V2SeTe3 (P-3m1, no. 164) (with the lattice vectors of W2SeTe3) was studied in LDA, where its density of states within about 0.4 eV of the Fermi level equals 0.774 states/eV per atom, its spin polarisation near the Fermi level equals -14.28 % and its largest spin moment on one atom equals 0.655 μB.
PbSiGe2 (Ima2, no. 46) (Ima2 configuration) was studied in r²SCAN, where its density of states within about 0.4 eV of the Fermi level equals 0.111 states/eV per atom.
Within LDA, HfZr2TiN4 (Fmmm, no. 69) is found to have a density of states within about 0.4 eV of the Fermi level of 0.358 states/eV per atom.
Within LDA, Nb2Mo2SSe7 (P3m1, no. 156) (uniaxial strain ε = -0.8% along [1-100]) is found to have a density of states within about 0.4 eV of the Fermi level of 0.386 states/eV per atom.